At the r²SCAN+rVV10 level, Te(tBu)2 adsorbed on α-cristobalite SiO2(101) with 4.9 single silanols per nm² (coverage 0.61 per nm², intact) shows a nearest nonbonded approach of adsorbate Te to surface H of 2.56 Å and a largest Te-C bond length change upon adsorption of 0.014 Å.